Calculated properties

According to r2SCAN, Ga2LuScO6 (Cm) (remark: doubtful: it includes the strain energy of another functional's geometry) has an enthalpy of mixing ΔH_mix from the Cm end members GaLuO3 and GaScO3 of -12.94 meV/atom.